Within RPBE at r2SCAN's lattice, a vacancy of As next to interstitial H in CuAu-I ordered InGaAs2 (P-4m2) (In and Ga in alternate (001) planes (the real alloy is mostly random), charge +2, C2v symmetry) (remark: the structure may be metastable in r2SCAN) is found to have an average distance between the defect H and its 2 neighbouring In atoms in a supercell of 64 lattice sites sampled at a single k-point of 2.007 angstrom.

Within r²SCAN, self-trapped holes (a peroxide at charge +2) in amorphous InGaZnO4 (cooled at 270 K/ps) (charge +2, as a peroxide ion, with O bonded to Zn at 2.03 Å, Zn at 2.14 Å, In at 2.30 Å, and O bonded to In at 2.28 Å, In at 2.38 Å, In at 2.56 Å) (remark: a learned potential made the glass) is found to have an O–O bond length of 1.511 angstrom, a harmonic wavenumber of the highest localised defect vibration (host immobilised) of 823 cm⁻¹ and an average partial charge of that oxygen from Bader analysis of -0.72 e.

the gas-phase dissociation Co(CO)2(NO)(NCMe)⁻ (in loosely held pieces) → Co(CO)2(NO)⁻ + MeCN (NCMe: acetonitrile) was studied in ωB97M-V//ωB97X-D3(BJ) (remark: not checked against measurements; the ion may have a lower form; spin-contaminated), where its dissociation energy (T = 0 K) equals 0.46 eV.

Within DD-r2SCAN, B on Ga's site next to interstitial Ga in wurtzite GaN (P63mc) (in its lowest form at each charge) (remark: not checked against measurements) is found to have an Ω_rel at q = 0 of 15.5 Å^3, a rate of change of formation energy with (001) in-plane biaxial tensile strain at charge 0 of -291 meV/%, a rate of change of the formation energy with uniaxial-stress tensile strain along [100], q = 0, lowest value over orientations of -117 meV/% and a highest slope of formation energy vs. tensile strain among defect orientations, uniaxial stress along [100], charge 0 of -60 meV/%.

Within HSE06, the Ge-Ca pair (Ge_Al–Ca_Al) in sapphire (Al₂O₃) (charge-state-specific ground-state geometry) (remark: the supercell may bias an open shell's anisotropy; not checked against measurements) is found to have a (+1/0) charge transition level above the VBM at -1.5% hydrostatic volume change of 0.686 eV, a (+1/0) charge transition level above the VBM at +1.5% hydrostatic volume change of 0.717 eV, a (+1/0) charge transition level above the VBM at -2% biaxial strain in the (001) plane of 0.698 eV, a (+1/0) charge transition level above the VBM at +2% biaxial strain in the (001) plane of 0.504 eV, a defect level E(+1/0) − E_v in the most stable orientation, uniaxially stressed along [100] to -1% strain of 0.719 eV and a defect level E(+1/0) − E_v in the most stable orientation, uniaxially stressed along [100] to +1% strain of 0.695 eV.

Within r2SCAN on r2SCAN+rVV10 geometries, a surface Cu atom (bonded to 9 Cu, and to Cl and Mo of the adsorbate; 0.2 Å above the adsorbate-free surface's top heavy atom; one of 2 alike) beside the adsorbed product of the step MoCl4* → MoCl3* + Cl* (earlier: MoCl5 dissociates at its bond to Cl) on clean Cu(111) surface (adsorbed at a surface density of 1.14 × 10¹⁴ per cm²) (remark: the product may have lower forms) is found to have a Bader effective charge of copper in the ground state of 0.12 e and a Cu Bader charge (core-hole state, incl. hole charge) of 0.62 e.

The etch step (*Si)(*SiH)Si(OH)2 + HF(g) → (*Si)SiF(OH)2 + *SiH2 (HF breaking the Si-Si chain bond; once the site has reacted with 1 H2O) on Si(110), with one H on each top Si atom (1.25 nm² cell) was studied in HSE06-D3(BJ)//r2SCAN+rVV10 with a ωB97M-V cluster correction (remark: r2SCAN+rVV10 missed its lab check on barriers), where its intrinsic activation barrier (referenced to the adsorbed reactants) equals 1.80 eV, its E(TS) − E(separated reactants) equals 1.30 eV and its reverse barrier equals 1.96 eV.

single Nb atom on freestanding 1T-PtS₂ monolayer with two S vacancies at nearest sites on opposite faces was studied in RPBE on r2SCAN+rVV10 geometries (remark: the same calculation in r2SCAN+rVV10 missed its lab check; may not be converged; the empty opening is metastable), where its ΔE_TS for atom permeation, referenced to the gas-phase atom equals -4.59 eV.

An O atom (bonded to 1 In, 2 Ga and 1 Zn; 3.13 Å from the defect) at an O vacancy holding one H (charge +1; as H on metal; the missing O was bonded to 1 In and 2 Ga; nearest metals Ga at 1.6 Å, In at 2.5 Å, Ga at 2.8 Å, Ga at 2.8 Å and In at 3.2 Å) in amorphous In-Ga-Zn oxide (In:Ga:Zn = 2:3:1) was studied in LAK on r2SCAN geometries (remark: such values missed their lab check; a learned potential made the glass; includes a lasting rearrangement of the glass), where its ¹⁷O NMR quadrupolar coupling parameter C_Q equals 2.71 MHz.

Within r²SCAN, the Mg-Fe pair (Mg_Ga–Fe_Ga) in β-Ga₂O₃ (C2/m, monoclinic) (charge-state-specific ground-state geometry) (remark: the supercell may bias an open shell's anisotropy; not checked against measurements) is found to have a dΔE_f/dε for (001) in-plane biaxial strain (positive in tension), q = -1, ε_F = 0 at the VBM of -81 meV/% and a formation energy change per unit tensile strain under [100] uniaxial stress, q = -1, E_F at the valence band maximum of -26 meV/%.

Within binary-encounter-Bethe (BEB) theory on G0W0 levels//ωB97X-D3(BJ), gaseous Si(NMe2)(OH) (name: (dimethylamido)(hydroxo)silicon) (remark: not checked against measurements) is found to have a Maxwellian-averaged ionization rate coefficient at an electron temperature of 2 eV of 5.1e-16 m³/s, a Maxwellian-averaged ionization rate coefficient at an electron temperature of 3 eV of 3.5e-15 m³/s, a Maxwellian-averaged ionization rate coefficient at an electron temperature of 5 eV of 2e-14 m³/s and a Maxwellian-averaged ionization rate coefficient at an electron temperature of 10 eV of 9.9e-14 m³/s.

The ligand transfer F* + AlCl(CH3)2 → Cl* + AlF(CH3)2, which hands Cl to a top Ga atom (originally bonded to 5 F) on five-coordinate site of GaF₃(011̄2) (simulation cell with a 2.01 nm² cross-section parallel to the surface) was studied in r2SCAN+rVV10 (remark: not checked against measurements; the ligand ends on another atom), where its reaction energy from the most stable bound state found to the separated products equals 2.67 eV.

Within PBEsol on r2SCAN geometries, Li migration by the interstitial mechanism in TaN (P-62m) (remark: not checked against measurements; may not be converged with the cell's size) is found to have a dissolution energy of Li at the rate-limiting saddle point (reference: bulk lithium) of 5.74 eV.

The etch step (*O)2SiF2 + HF(g) + H2O(g) → (*O)SiF3 + *OH + H2O(g) (HF breaking the Si-O back bond, with H2O as the proton's relay; once the site has reacted with 1 HF) on α-quartz SiO₂(101̄0) with 7.6 vicinal silanols per nm² (computational cell spanning 1.31 nm² in the surface plane) was studied in HSE06-D3(BJ)//r2SCAN+rVV10 with a CCSD(T) cluster correction (remark: r2SCAN+rVV10 missed its lab check on barriers; a lower path may exist), where its intrinsic activation barrier (referenced to the adsorbed reactants) equals 1.33 eV, its E(TS) − E(separated reactants) equals 0.18 eV and its ΔE‡_rev (adsorbed products → TS) equals 0.38 eV.

A Zn atom (neighbours O at 1.88, 1.96 and 2.02 Å; H at 1.68 Å; nearest metal Zn at 2.72 Å; 1.68 Å from the defect) at an O vacancy holding two H (charge +2; as one H on metal and a hydroxyl; the missing O was bonded to 1 In and 3 Zn; nearest metals Zn at 1.7 Å, In at 1.9 Å, Zn at 2.2 Å, Zn at 2.7 Å and In at 3.3 Å) in amorphous In-Zn mixed oxide with a molar In-to-Zn ratio of 1:2 was studied in HSE06 ΔSCF on r2SCAN geometries (remark: not checked against measurements; a learned potential made the glass; without the cell's charged background, about 0.2 eV higher per unit of positive charge), where its Zn 2p core-level shift (CLS) from the mean Zn binding energy in the pristine film equals 0.70 eV.

the dissociation of adsorbed ScBr₃ into adsorbed ScBr₂ and Br on Al/Sc-terminated Al₃Sc(111) with 16.4 preadsorbed Al atoms per nm² (1.16 nm² of surface per periodic cell) was studied in rev-vdW-DF2 (remark: the barrier may be too high, as the path starts above the reactants' lowest state), where its d(Sc–Br) at the transition state for the bond being cleaved equals 3.89 angstrom, its magnitude of the TS imaginary frequency with the slab atoms held fixed equals 23 cm⁻¹, its net charge on the adsorbate at the saddle point (Bader partitioning) equals -0.80 e and its ZPE difference between transition state and initial state equals -0.01 eV.

Within r²SCAN, a Ga atom (bonded to 4 O; 3.38 Å from the defect) at interstitial H (charge -1; as a hydroxyl; nearest metals Zn at 2.6 Å, Ga at 2.7 Å, In at 2.7 Å, In at 2.7 Å and Zn at 3.1 Å) in amorphous In-Ga-Zn oxide (In:Ga:Zn = 2:1:1) (remark: not checked against measurements; a learned potential made the glass; it may ionize in a larger cell; metals trap two of the electrons, and in HSE06 such forms are almost never as stable as charge +1; without the cell's charged background, about 0.2 eV higher per unit of positive charge; with the core hole its sign may differ) is found to have an initial-state Ga 1s core-level binding energy shift relative to the Ga average in the defect-free film of -0.33 eV and a ΔE_B(Ga 1s, initial state) with respect to the same site in the defect-free cell of 0.13 eV.

A Zn atom (bonded to 4 O; 2.38 Å from the defect) at an O vacancy holding two H (charge +2; as one H on metal and a hydroxyl; the missing O was bonded to 2 Ga and 1 Zn; nearest metals Ga at 1.8 Å, Zn at 2.2 Å, Ga at 2.9 Å, Zn at 3.1 Å and Ga at 3.2 Å) in amorphous Ga-Zn mixed oxide with a molar Ga-to-Zn ratio of 1:1 was studied in HSE06 on r2SCAN geometries (remark: such values missed their lab check; a learned potential made the glass), where its QCC C_Q for Zn-67 equals 17.6 MHz.

gaseous Mo(CH3O)CpCl2 was studied in ωB97X-D3(BJ), where its electric dipole magnitude equals 4.75 D.

an excess fluorine atom in a-W₃₆Si₁₄N₅₀ (in one cell, at the highest saddle of the easiest endless path, with nearby atoms W 2.11, N 2.20, N 2.25, W 2.29, N 2.30, W 2.48 Å away, without zero-point energy) was studied in PBEsol on rescaled r2SCAN geometries (remark: not checked against measurements; an unconverged hop may be higher; for H in metallic glasses such barriers are mostly above the measured ones; a learned potential made the glass), where its overall activation barrier per atom for permeation from F₂ in the gas phase equals -0.45 eV.

Within r²SCAN, heavily C-doped InN (P6₃mc) at a doping level of 8.9×10²⁰ cm⁻³ (2.78% of In replaced) (periodic array of neutral dopants, undoped r2SCAN lattice, site symmetry m, no SOC) (remark: the same calculation in HSE06 missed its lab check) is found to have a Fermi energy referenced to the VBM of 1.484 eV, a blue shift of the absorption edge of 1.575 eV, a conduction-electron optical mass m_opt of 0.487 m_0 and a bare plasma frequency ω_p of 1.59 eV.

Within r2SCAN ΔSCF on r2SCAN+rVV10 geometries, a C atom (in C5H4; bonded to H and 2 C, and to Rh of the surface; one of 4 alike) of the adsorbed product of the step C5H5* → C5H4* + H* (earlier: Cp is adsorbed alone) on bare Rh(111) (coverage 1.01 per nm²) (remark: its lab check passed, but had no case like this; the product may have lower forms) is found to have a C 1s binding energy (referenced to the Fermi level, calibrated to one measured line) of 283.73 eV.

O-site N near the a-HfO₂/a-InGa₃Zn₂O₈ interface (site with 2 Hf and 1 In neighbors in amorphous InGa₃Zn₂O₈, 0.1 Å away from interface 1) was studied in HSE06 (remark: one site in one model; the glass itself may hold the carrier; includes a wider rearrangement of the stack; not converged with the cell's size; this method missed its lab check), where its +5/+4 trap level above the valence band edge of amorphous InGa₃Zn₂O₈ equals 1.95 eV, its E_CBM(a-InGa₃Zn₂O₈) − ε(+5/+4) equals 0.91 eV, its +5/+4 trap level above the valence band edge of amorphous HfO₂ equals 1.40 eV, its E_CBM(a-HfO₂) − ε(+5/+4) equals 4.16 eV, its +4/+3 trap level above the valence band edge of amorphous InGa₃Zn₂O₈ equals 2.46 eV and its E_CBM(a-InGa₃Zn₂O₈) − ε(+4/+3) equals 0.40 eV.

Within r²SCAN, an In atom (bonded to 6 O at 2.16 to 2.26 Å) in amorphous In-Ga-Zn oxide (In:Ga:Zn = 1:3:2) (defect-free, quenched sample 8) (remark: such values missed their lab check, which had only other elements; a learned potential made the glass) is found to have a ¹¹⁵In C_Q of -65 MHz and an EFG asymmetry parameter η of 0.21.